{"formula": "an O vacancy near the interface of amorphous Al2O3 on amorphous SiO2", "case": "0.9 Å into the amorphous SiO2 from interface 1, total charge 0, reaction: Si-Si + H2O → Si-OH + H-Si", "xc": "r2SCAN+rVV10", "remark": "one path at one site in one model; an end point may not be fully relaxed; the path dips below its end; the products have a lower arrangement; not checked against measurements", "energy of the final state relative to the neutral site alone and H2O in the gas [eV]": 0.19}